Computed values

r2SCAN+rVV10 gives the reaction Si-C + HF → Si-F + H-C of one molecule with one Si-C bond in amorphous hydrogenated silicon carbide (a-SiC:H) containing 42 at.% hydrogen (Si₄₀C₄₄H₆₀ model) (at one 1.95 Å bond picked as typical, with the attacked Si bonded to 1 H and 3 C, and the leaving C to 4 Si at angles of 108°, 109° and 110° to the bond) (remark: this method missed its lab check on reaction energies; the glass is a bond-switching model) a ΔE_rxn (vs. free molecule + empty glass, negative = favourable) of -0.81 eV.